NiPtGe [P4/nmm]; HSE06 hybrid DFT; calculated band gap with spin-orbit coupling 0.00 eV
hexagonal La3RhGa3Sn2 [P-62m]; r2SCAN meta-GGA; calculated band gap with spin-orbit coupling 0.00 eV
hexagonal ScTa4S8 [P63/mmc]; HSE06 hybrid DFT; calculated band gap with spin-orbit coupling 0.00 eV
triclinic ordered Ge0.0625Si0.9375 [P1]; HSE06 hybrid DFT; calculated band gap with spin-orbit coupling 1.10 eV